Calculated properties

Compound & Space group & Theory & Remark & Result \\
\hline
ZrNb2Si2 & P4/mbm & BEEF-vdW & - & enthalpy of formation -0.74 eV atom⁻¹ \\
Pt$_{6}$AuMn & Fm$\bar{3}$m, no. 225 & WC & not the ground state; doubtful & electronic density of states near the Fermi level (within about 0.2 eV) 1.021 states/eV per atom \\